| Formula | Case | Functional | Remark | Overall energy of reaction per atom etched [eV] |
|---|---|---|---|---|
| amorphous-state AlF<sub>3</sub> | reaction Al* + 3 F* + TMEDA(g) → Al vacancy + AlF3(TMEDA)(g) (TMEDA = tetramethylethylenediamine) at a top Al atom (originally bonded to 5 F), 1.39 nm² cell | RPBE//r2SCAN+rVV10 | not checked against measurements; one site of one small amorphous model | 1.11 |